Relaxed structures from a DFT study of B on Si's site at the perfect screw dislocation in SiC (F-43m)

They can include metastable forms and reference structures, such as a clean host or a free molecule. Learned potentials proposed many of the starting structures, and made any amorphous part.

The defect in the dipole's cell (BC288Si287, charge +1), relaxed in r2SCAN:
576
Lattice="16.3671 -15.1168 1.5399 15.8743 15.1168 -1.5401 0 0 12.3218" pbc="T T T"
Si 23.156 7.865 -0.755
C 10.638 7.196 -0.572
C 21.363 7.267 -0.599
Si 10.641 5.309 -0.52
Si 12.42 7.835 -0.466
Si 19.552 10.423 -0.465
C 14.234 4.709 -0.381
C 19.577 4.767 -0.443
Si 16.006 5.361 -0.378
C 16 7.246 -0.412
Si 17.777 7.895 -0.443
C 12.417 9.722 -0.438
C 17.771 9.78 -0.401
Si 14.191 10.369 -0.368
Si 14.26 2.824 -0.27
C 14.171 12.255 -0.258
Si 15.935 12.912 -0.226
Si 17.87 0.344 -0.033
Si 25.943 0.277 0.049
Si 31.326 0.307 0.011
C 15.873 14.797 -0.034
C 10.927 -0.394 0.052
Si 4.423 0.367 0.067
C 19.791 -2.779 0.321
Si 10.88 -2.282 0.298
C 4.373 2.247 0.298
Si 27.689 2.794 0.325
Si 21.569 -2.1 0.384
C 25.909 2.152 0.431
C 9.131 -2.994 0.523
Si 6.147 2.867 0.505
Si 9.098 -4.821 0.598
C 6.142 4.754 0.584
C 23.406 -5.34 0.673
Si 24.066 5.331 0.679
C 24.066 7.219 0.729
C 7.287 -5.369 0.836
Si 7.937 5.338 0.817
C 7.943 7.227 0.774
Si 25.201 -4.754 0.921
Si 22.251 2.868 0.932
C 22.27 4.742 0.893
Si 9.74 7.819 0.932
C 25.2 -2.864 1.013
Si 20.463 7.905 0.978
C 20.462 9.794 1.029
Si 5.424 -2.139 1.142
C 8.274 -0.464 1.122
C 9.805 2.143 1.076
C 11.551 4.684 1.066
Si 13.328 5.329 1.132
Si 18.678 5.392 1.106
C 13.32 7.215 1.093
C 18.678 7.274 1.08
Si 15.097 7.864 1.129
Si 11.523 10.337 1.095
C 3.652 -2.802 1.198
Si 26.97 -2.252 1.227
C 20.482 2.267 1.21
Si 11.574 2.796 1.179
C 16.906 4.74 1.172
C 15.089 9.749 1.165
Si 16.864 10.4 1.165
C 15.163 2.196 1.31
Si 16.922 2.856 1.282
C 16.838 12.285 1.279
Si 20.519 0.395 1.435
C 26.905 -0.369 1.51
C 18.788 -0.283 1.544
Si 1.75 0.339 1.545
Si 9.95 0.265 1.464
Si 15.229 0.311 1.519
C 5.32 -0.259 1.575
C 13.479 -0.35 1.564
Si 28.676 0.282 1.561
C 15.403 -12.923 1.745
Si 17.173 -12.268 1.77
C 17.093 -2.827 1.774
Si 13.522 -2.236 1.752
Si 18.859 -2.17 1.791
C 28.607 2.167 1.808
Si 3.474 2.874 1.84
C 17.153 -10.38 1.877
Si 13.577 -9.79 1.913
Si 18.93 -9.734 1.941
Si 15.348 -7.255 1.919
C 15.341 -5.367 1.884
Si 17.116 -4.717 1.885
C 11.759 -2.89 1.854
C 11.795 -10.436 1.978
C 13.569 -7.903 1.953
C 18.927 -7.844 1.969
C 20.711 -5.313 2.02
Si 11.766 -4.774 1.957
Si 8.184 -2.252 2.009
Si 9.986 -7.291 2.116
Si 20.71 -7.207 2.066
C 9.987 -5.412 2.118
C 22.523 -2.79 2.061
Si 6.999 0.442 2.106
C 7.053 2.307 2.098
Si 25.006 2.8 2.067
Si 22.504 -4.699 2.15
C 24.98 4.687 2.155
Si 23.16 7.873 2.322
Si 6.379 -4.699 2.439
C 23.191 2.235 2.41
C 8.858 4.695 2.431
C 26.114 -5.425 2.474
C 6.388 -2.798 2.536
Si 8.858 2.803 2.496
Si 21.366 5.38 2.472
C 10.64 7.195 2.516
C 21.368 7.263 2.478
Si 24.327 -2.28 2.569
Si 23.128 0.409 2.595
C 19.582 4.766 2.636
Si 10.645 5.31 2.564
Si 12.421 7.833 2.618
Si 17.774 7.893 2.638
C 12.417 9.718 2.648
Si 19.549 10.418 2.616
C 27.889 -2.894 2.744
Si 19.583 2.89 2.739
C 14.228 4.706 2.7
Si 16.002 5.359 2.703
C 15.996 7.245 2.67
C 17.767 9.778 2.68
Si 14.191 10.368 2.716
Si 2.73 -2.176 2.804
Si 29.65 -2.236 2.845
C 12.48 2.162 2.784
C 17.83 2.23 2.843
Si 14.25 2.818 2.811
C 14.173 12.255 2.829
Si 15.937 12.913 2.859
C 21.467 -0.264 3.044
C 29.612 -0.35 3.042
Si 17.89 0.348 3.045
C 10.735 -0.376 3.137
C 2.631 -0.293 3.053
C 16.146 -0.317 3.087
Si 12.536 0.28 3.05
Si 26.116 0.268 3.143
Si 31.358 0.309 3.083
Si 4.367 0.358 3.139
C 15.88 14.799 3.056
C 18.074 -12.891 3.288
Si 14.506 -12.297 3.321
C 14.427 -2.863 3.307
Si 16.19 -2.205 3.278
C 14.48 -10.409 3.429
Si 16.257 -9.76 3.427
Si 14.443 -4.749 3.416
C 19.779 -2.8 3.398
Si 10.837 -2.252 3.378
C 4.371 2.249 3.378
Si 27.712 2.801 3.41
C 19.827 -10.358 3.489
C 16.247 -7.872 3.46
Si 12.673 -7.284 3.511
Si 18.026 -7.227 3.492
C 12.669 -5.4 3.483
C 18.019 -5.336 3.452
Si 19.799 -4.697 3.515
Si 21.554 -2.168 3.464
C 24.444 -0.484 3.467
C 25.933 2.146 3.506
Si 10.898 -9.806 3.563
Si 21.607 -9.729 3.629
C 10.891 -7.927 3.612
C 21.607 -7.846 3.639
C 9.049 -2.823 3.599
Si 6.136 2.921 3.595
Si 9.068 -4.746 3.675
C 6.137 4.782 3.672
Si 23.401 -7.254 3.799
C 23.409 -5.367 3.753
Si 24.071 5.34 3.756
C 24.066 7.224 3.807
C 7.282 -5.352 3.916
Si 7.94 5.341 3.9
C 7.943 7.228 3.858
Si 25.225 -4.837 3.988
Si 22.257 2.87 4.027
C 22.276 4.738 3.972
Si 9.74 7.816 4.027
C 25.261 -3.005 4.06
Si 20.46 7.899 4.056
C 20.456 9.784 4.109
Si 5.424 -2.16 4.221
C 9.785 2.117 4.18
C 11.544 4.676 4.152
Si 13.325 5.325 4.216
Si 18.677 5.388 4.183
C 13.318 7.213 4.178
C 18.676 7.269 4.159
Si 15.096 7.863 4.211
C 15.088 9.749 4.249
Si 11.522 10.33 4.185
Si 16.864 10.401 4.248
C 3.649 -2.812 4.278
Si 27.014 -2.291 4.297
C 20.495 2.254 4.283
Si 11.563 2.782 4.269
C 16.906 4.738 4.251
C 15.163 2.195 4.385
Si 16.922 2.854 4.358
C 16.838 12.287 4.364
Si 20.539 0.39 4.526
C 13.479 -0.353 4.609
C 27.061 -0.397 4.558
C 5.259 -0.293 4.634
C 18.806 -0.289 4.634
Si 1.757 0.34 4.639
Si 15.227 0.309 4.578
Si 28.76 0.277 4.633
Si 6.98 0.416 4.624
Si 9.903 0.241 4.723
C 15.414 -12.921 4.824
Si 17.18 -12.267 4.85
Si 13.519 -2.238 4.819
C 11.755 -2.895 4.911
C 17.096 -2.828 4.857
Si 18.863 -2.18 4.876
C 28.625 2.162 4.887
Si 3.476 2.874 4.925
C 17.155 -10.38 4.958
Si 13.584 -9.786 4.996
Si 18.931 -9.737 5.021
C 13.571 -7.901 5.036
C 18.924 -7.85 5.049
Si 15.35 -7.254 5.001
C 15.341 -5.366 4.967
Si 11.765 -4.777 5.026
Si 17.116 -4.719 4.967
C 11.803 -10.431 5.062
Si 20.706 -7.22 5.146
C 20.701 -5.331 5.098
C 22.492 -2.83 5.121
C 24.417 -0.506 5.132
Si 24.997 2.805 5.147
Si 9.986 -7.289 5.178
C 9.985 -5.411 5.168
Si 22.49 -4.728 5.224
C 7.042 2.24 5.157
C 24.975 4.689 5.231
Si 8.177 -2.303 5.266
Si 23.156 7.867 5.403
Si 6.369 -4.713 5.527
Si 24.309 -2.345 5.475
C 23.172 2.242 5.537
C 8.848 4.692 5.512
C 26.112 -5.429 5.575
C 6.369 -2.826 5.638
C 8.266 -0.473 5.608
Si 8.838 2.797 5.576
Si 10.639 5.309 5.65
Si 21.359 5.385 5.553
C 10.636 7.197 5.605
C 21.364 7.262 5.555
C 19.58 4.759 5.712
Si 12.419 7.833 5.704
Si 17.777 7.894 5.717
C 12.413 9.718 5.737
Si 19.552 10.422 5.696
C 27.885 -2.904 5.84
Si 19.578 2.883 5.821
C 14.234 4.709 5.781
Si 16.006 5.36 5.783
C 15.999 7.245 5.75
C 17.77 9.78 5.761
Si 14.188 10.367 5.802
Si 2.733 -2.171 5.887
Si 29.647 -2.241 5.935
Si 23.079 0.449 5.86
C 12.499 2.164 5.866
C 17.824 2.225 5.918
Si 14.259 2.824 5.891
C 14.165 12.253 5.918
Si 15.93 12.911 5.945
Si 26.062 0.236 6.048
C 29.621 -0.355 6.141
C 2.659 -0.287 6.145
Si 12.62 0.28 6.127
Si 17.873 0.342 6.125
C 15.87 14.796 6.144
C 10.927 -0.392 6.212
C 16.123 -0.319 6.162
C 21.448 -0.283 6.196
Si 31.359 0.307 6.176
Si 4.422 0.368 6.231
C 18.077 -12.89 6.371
Si 14.517 -12.294 6.402
C 14.416 -2.86 6.387
Si 16.181 -2.206 6.357
C 14.484 -10.409 6.51
Si 16.26 -9.76 6.507
C 16.248 -7.873 6.541
C 18.018 -5.339 6.533
Si 14.437 -4.748 6.496
C 19.782 -2.805 6.479
Si 10.88 -2.281 6.459
C 4.374 2.249 6.461
Si 27.698 2.781 6.481
C 19.828 -10.357 6.571
Si 10.895 -9.801 6.642
Si 12.669 -7.28 6.592
Si 18.026 -7.229 6.572
C 12.661 -5.394 6.564
Si 19.797 -4.703 6.596
Si 21.563 -2.19 6.559
C 25.903 2.11 6.563
Si 21.606 -9.722 6.721
C 10.883 -7.914 6.692
C 21.606 -7.84 6.725
C 9.13 -2.993 6.684
Si 6.147 2.869 6.667
C 6.143 4.757 6.747
C 23.399 -5.354 6.833
Si 9.097 -4.82 6.759
Si 24.066 5.343 6.842
Si 23.4 -7.246 6.882
C 7.939 7.235 6.939
C 24.065 7.225 6.89
C 7.286 -5.368 6.996
Si 7.936 5.343 6.981
Si 25.196 -4.773 7.059
C 25.19 -2.885 7.103
Si 22.23 2.912 7.132
C 22.262 4.765 7.058
Si 9.729 7.844 7.103
Si 20.464 7.901 7.137
C 9.805 2.144 7.239
C 11.551 4.686 7.231
C 18.68 7.27 7.238
C 20.463 9.791 7.188
Si 5.423 -2.139 7.304
C 8.273 -0.464 7.283
Si 11.574 2.797 7.342
C 16.908 4.737 7.331
Si 13.329 5.329 7.296
Si 18.68 5.388 7.264
C 13.321 7.215 7.259
Si 15.098 7.863 7.292
C 15.089 9.748 7.33
Si 11.507 10.352 7.264
Si 16.864 10.398 7.328
C 3.651 -2.803 7.36
Si 26.97 -2.265 7.366
C 20.477 2.254 7.365
Si 16.923 2.852 7.441
C 16.836 12.283 7.445
C 15.163 2.194 7.468
C 26.931 -0.385 7.591
Si 9.949 0.266 7.626
Si 20.482 0.382 7.64
C 13.479 -0.351 7.722
C 5.319 -0.258 7.738
C 18.765 -0.293 7.707
Si 1.748 0.338 7.716
Si 15.229 0.309 7.678
Si 28.688 0.274 7.693
C 15.415 -12.922 7.908
Si 17.18 -12.266 7.932
C 17.09 -2.832 7.934
Si 13.522 -2.237 7.912
C 17.155 -10.379 8.039
C 15.338 -5.37 8.045
Si 17.113 -4.722 8.047
C 11.759 -2.889 8.015
Si 18.855 -2.181 7.956
C 28.604 2.158 7.965
Si 3.475 2.875 8.004
C 11.792 -10.445 8.137
Si 13.578 -9.794 8.075
Si 18.931 -9.735 8.103
C 13.567 -7.907 8.114
C 18.924 -7.847 8.13
Si 15.347 -7.258 8.081
Si 11.767 -4.774 8.119
Si 20.706 -7.213 8.228
C 20.7 -5.323 8.181
C 22.484 -2.811 8.209
Si 8.184 -2.251 8.17
Si 24.979 2.794 8.234
Si 9.986 -7.288 8.277
C 9.987 -5.411 8.28
Si 22.487 -4.711 8.31
Si 6.999 0.444 8.268
C 7.053 2.309 8.259
C 24.972 4.683 8.309
Si 23.159 7.874 8.486
C 26.088 -5.379 8.65
Si 6.38 -4.699 8.6
Si 24.28 -2.271 8.604
C 23.145 2.295 8.619
C 8.858 4.7 8.592
Si 21.36 5.389 8.648
C 21.366 7.268 8.642
C 6.388 -2.798 8.697
Si 8.859 2.806 8.657
Si 10.643 5.32 8.725
C 10.635 7.212 8.677
C 24.403 -0.462 8.762
C 19.579 4.765 8.796
C 15.999 7.242 8.83
Si 12.419 7.841 8.78
Si 17.777 7.891 8.797
C 12.41 9.728 8.81
C 17.77 9.775 8.839
Si 19.551 10.416 8.776
C 27.849 -2.881 8.918
Si 23.004 0.503 8.889
C 12.481 2.16 8.945
Si 19.576 2.89 8.909
C 14.231 4.704 8.861
Si 16.005 5.357 8.863
Si 14.187 10.371 8.878
Si 2.728 -2.177 8.967
Si 29.62 -2.236 9.016
C 17.824 2.227 9.001
Si 14.252 2.816 8.972
C 14.159 12.258 8.991
Si 15.926 12.911 9.021
C 29.557 -0.351 9.22
C 2.629 -0.294 9.22
C 16.136 -0.32 9.247
C 21.396 -0.258 9.235
Si 12.537 0.279 9.211
Si 17.878 0.342 9.216
Si 26.029 0.263 9.193
C 15.86 14.797 9.221
C 10.735 -0.377 9.298
Si 31.325 0.306 9.256
Si 4.365 0.358 9.303
Si 16.187 -2.208 9.44
C 18.074 -12.891 9.453
Si 14.504 -12.3 9.481
C 14.425 -2.866 9.468
Si 10.837 -2.253 9.539
C 4.371 2.25 9.541
C 14.477 -10.413 9.591
Si 16.255 -9.762 9.588
C 16.245 -7.874 9.622
C 12.668 -5.403 9.644
C 18.017 -5.337 9.614
Si 14.441 -4.752 9.578
C 19.775 -2.799 9.561
Si 21.55 -2.156 9.636
Si 27.685 2.787 9.566
C 19.828 -10.356 9.651
Si 10.892 -9.813 9.722
Si 12.671 -7.287 9.672
Si 18.025 -7.227 9.654
Si 19.796 -4.695 9.678
C 25.903 2.127 9.652
Si 21.608 -9.724 9.792
C 10.888 -7.931 9.772
C 21.608 -7.839 9.802
Si 9.068 -4.746 9.837
C 9.049 -2.823 9.76
Si 6.136 2.924 9.757
C 6.139 4.786 9.833
C 23.395 -5.342 9.917
Si 24.061 5.332 9.925
Si 23.399 -7.235 9.964
C 7.943 7.24 10.017
C 24.064 7.219 9.968
C 7.282 -5.352 10.078
Si 7.941 5.35 10.061
Si 25.183 -4.74 10.163
C 25.162 -2.849 10.243
Si 22.234 2.882 10.249
C 22.263 4.751 10.154
Si 9.733 7.846 10.181
Si 20.46 7.901 10.221
C 9.786 2.117 10.34
C 11.546 4.676 10.308
Si 18.677 5.389 10.347
C 13.32 7.213 10.334
C 18.677 7.27 10.32
C 20.456 9.785 10.272
Si 11.512 10.355 10.342
C 3.652 -2.814 10.438
Si 5.425 -2.161 10.381
C 20.47 2.265 10.45
Si 11.565 2.782 10.428
C 16.906 4.738 10.412
Si 13.326 5.325 10.375
Si 15.098 7.862 10.369
C 15.09 9.749 10.405
Si 16.866 10.4 10.406
Si 26.941 -2.248 10.468
C 15.162 2.194 10.546
Si 16.922 2.853 10.521
C 16.84 12.286 10.519
C 26.871 -0.372 10.74
Si 15.225 0.307 10.741
Si 20.526 0.397 10.742
C 13.477 -0.354 10.771
C 5.261 -0.294 10.794
C 18.785 -0.283 10.797
Si 1.746 0.338 10.802
Si 28.644 0.277 10.804
Si 6.981 0.416 10.784
Si 9.904 0.241 10.884
C 15.402 -12.924 10.988
Si 17.173 -12.269 11.012
C 17.093 -2.828 11.019
Si 13.518 -2.24 10.98
Si 18.859 -2.168 11.039
C 28.596 2.163 11.049
C 17.153 -10.381 11.119
C 15.34 -5.368 11.129
Si 17.115 -4.717 11.129
C 11.754 -2.897 11.072
Si 3.473 2.874 11.086
C 11.791 -10.442 11.22
Si 13.575 -9.793 11.157
Si 18.93 -9.735 11.183
C 13.567 -7.906 11.197
C 18.925 -7.846 11.21
Si 15.347 -7.256 11.163
Si 11.764 -4.779 11.187
Si 9.984 -7.293 11.34
Si 20.708 -7.21 11.308
C 9.984 -5.414 11.329
C 20.703 -5.317 11.262
C 22.479 -2.79 11.289
C 7.043 2.24 11.317
Si 24.947 2.754 11.323
Si 22.488 -4.689 11.392
Si 8.177 -2.303 11.427
C 24.961 4.663 11.393
C 26.096 -5.381 11.729
Si 6.37 -4.713 11.689
C 23.138 2.12 11.693
Si 8.839 2.797 11.735
C 8.849 4.692 11.67
Si 21.359 5.391 11.725
C 6.37 -2.826 11.799
Si 24.24 -2.185 11.774
C 8.267 -0.473 11.769
C 27.859 -2.877 11.996
Si 2.734 -2.172 12.044
C 12.5 2.164 12.026
Si 19.575 2.892 11.988
Si 29.626 -2.234 12.093
B 22.977 0.516 12.078
C 17.821 2.229 12.084
C 24.199 -0.363 12.273
C 2.66 -0.288 12.3
C 16.12 -0.318 12.328
C 29.562 -0.349 12.299
C 21.507 -0.185 12.295
Si 12.621 0.279 12.289
C 18.071 -12.892 12.532
C 14.415 -2.861 12.548
Si 16.18 -2.205 12.519
Si 14.497 -12.3 12.562
C 14.477 -10.412 12.671
C 19.827 -10.356 12.732
Si 16.255 -9.761 12.668
C 16.248 -7.872 12.702
Si 18.028 -7.223 12.733
C 12.659 -5.397 12.725
C 18.024 -5.33 12.694
Si 14.436 -4.749 12.658
Si 10.882 -9.816 12.804
Si 12.665 -7.285 12.752
Si 19.806 -4.681 12.758
Si 21.607 -9.719 12.881
C 10.878 -7.923 12.852
C 21.609 -7.835 12.885
Si 23.402 -7.236 13.043
